HSE06 run on Cs3Pu2ZrTe6 [C2/m] finished: calculated energy band gap = 0.60 eV
r2SCAN+rVV10 run on AgInAl4Te8 [C2] finished: shear modulus μ = 18.1 GPa, Young's modulus (Y) = 46.0 GPa, lateral contraction ratio ν = 0.27, ρ = 5.02 g cm⁻³, bulk modulus under hydrostatic loading = 33.3 GPa, universal anisotropy = 0.94
r²SCAN run on FeNiPd4 [C2/m] finished: magnetic moment at the Fe site = 3.40 μB, magnetic moment at the Ni site = 1.02 μB
r²SCAN run on Sm4Pd10In21 [C2/m] finished: interband contribution to ε_2 at 0.5 eV = 79, interband contribution to ε_2 at 0.75 eV = 52, interband contribution to ε_2 at 1 eV = 39, interband contribution to ε_2 at 1.25 eV = 32, interband contribution to ε_2 at 1.5 eV = 28, interband contribution to ε_2 at 2 eV = 24
r²SCAN run on Ba2CaPt7B2 [R-3m] finished: interband contribution to ε_2 at 0.5 eV = 46, interband contribution to ε_2 at 0.75 eV = 39, interband contribution to ε_2 at 1 eV = 46, interband contribution to ε_2 at 1.25 eV = 38, interband contribution to ε_2 at 1.5 eV = 26, interband contribution to ε_2 at 2 eV = 15
r2SCAN shifted to the HSE06 gap run on LaBN2 [R-3c] finished: long-wavelength refractive index = 2.39, electronic contribution to the dielectric constant = 5.70, optical constant n at 589 nm = 2.49, static electronic birefringence = 0.120, birefringence at a wavelength of 589 nm = 0.138, ν_d = 17
r²SCAN run on Sr5Ca4 [I4/mmm] finished: density of states at the Fermi level = 1.01 per eV per atom
r²SCAN run on CuAmOSe [P4/nmm] finished: unscreened intraband plasma energy = 0.87 eV, smallest principal Drude plasma energy ħω_p = 0.69 eV, energy of the lowest plasmon mode = 15.57 eV, α_s (opaque sample) = 76 %, VLT (10 nm film) = 76 %, width of the hyperbolic region = 0.00 eV
r2SCAN+rVV10 run on C14H17NO6S [P-1] finished: electron effective mass m* = 4.60 m₀
r2SCAN+U run on alpha-ferrous orthosilicate finished: m_h* (∥ c) = 23 m₀, hole eff. mass (b direction) = 33 m₀
r²SCAN run on CaAu7Ga2Sn2 [Cmmm] finished: V_zz(Ca) = 1.21 ×10²¹ V/m², asymmetry parameter of the electric field gradient at Ca = 0.78, magnitude of the Ca quadrupole coupling constant = 1.20 MHz, frequency of the uppermost Ca NQR line = 0.240 MHz, V_zz(Ga) = -2.15 ×10²¹ V/m², asymmetry parameter of the electric field gradient at Ga = 0.26
r2SCAN shifted to the HSE06 gap run on Na2OsO5 [Cc] finished: refractive index n_c at 589 nm = 2.09, refractive index at 589 nm normal to the bc plane = 2.33, refractive index for 589 nm light polarised parallel to the b-axis = 2.35
r²SCAN run on pentamagnesium digallide [C2/c] finished: density of states at the Fermi level = 0.28 per eV per atom
r2SCAN+rVV10 run on shcherbinaite (vanadia) finished: elastic stiffness constant C11 = 270 GPa, elastic stiffness constant C12 = 131 GPa, elastic stiffness constant C13 = 41.6 GPa, elastic stiffness constant C22 = 221 GPa, elastic stiffness constant C23 = 56.8 GPa, elastic stiffness constant C33 = 48.5 GPa
r²SCAN run on DyFe4Al8 [I4/mmm] finished: R at λ = 450 nm = 47 %, R at λ = 550 nm = 46 %, R at λ = 633 nm = 52 %, R at λ = 650 nm = 53 %
HSE06 run on KTlSiS3 [C2/m] finished: calculated direct band gap = 3.34 eV, calculated E_g (with SOC) = 2.88 eV, calculated smallest direct gap including spin–orbit coupling (SOC) = 3.15 eV
r2SCAN+rVV10 run on Rb3Pm3ThSe8 [R-3m] finished: energy offset between the first and second valence bands = 0.00 eV
r²SCAN run on HfAu [P4/nmm] finished: DOS at E_F with SOC = 0.48 per eV per atom
r²SCAN run on YMgB14 [Imma] finished: shortest B–B distance = 1.74 angstrom, nearest-neighbour bond length d(Mg–B) = 2.17 angstrom, nearest-neighbour bond length d(Y–B) = 2.51 angstrom
r²SCAN run on BaIr2Si9 [C2/c] finished: rate of change of the band gap with pressure = 0.3 meV/GPa, calculated bandgap volume deformation potential α_V = -0.04 eV, calculated direct band gap deformation potential ∂E_g,dir/∂ln V = 0.07 eV, bulk modulus under hydrostatic loading = 131 GPa
r2SCAN shifted to the HSE06 gap run on Ag3PO4 [R3c] finished: calculated absorption onset energy minus bandgap = 0.56 eV, direct optical absorption onset E_onset at 10 μm⁻¹ = 4.46 eV, absorption coefficient at 589 nm from direct transitions = 0.00 per μm, maximum theoretical PV efficiency for a 0.5-micrometer-thick absorber (direct absorption only) = 9.3 %
r2SCAN+U+rVV10 run on Cs2LiMnCl6 [C2/m] finished: 5p-projected electron count per Cs site in the occupied bands = 6.0, centre of gravity of the occupied Cs 5p states with respect to the top of the valence band = -6.54 eV, 3d-projected electron count per Mn site in the occupied bands = 5.1, centre of gravity of the occupied Mn 3d states with respect to the top of the valence band = -3.91 eV, 3p-projected electron count per Cl site in the occupied bands = 5.6, centre of gravity of the occupied Cl 3p states with respect to the top of the valence band = -2.04 eV
r²SCAN run on Sc5Rh3 [P6_3/mcm] finished: CIELAB lightness = 75, CIELAB a* = 5, b* (CIELAB color) = -2, C* (CIELAB color) = 5
HSE06 run on Sc4NbN5 [Immm] finished: calculated energy band gap = 0.00 eV